First-principles data

cubic ZnO (F-43m, #216), +1.12% [001]/[110] shear strain / DFT (PBEsol) / total energy per atom referenced to zero strain 0.292 meV atom⁻¹ / shearing stress 0.709 GPa
BaWS4 (I41/a) / DFT (r2SCAN) / mean atomic volume 28.9 Å³/atom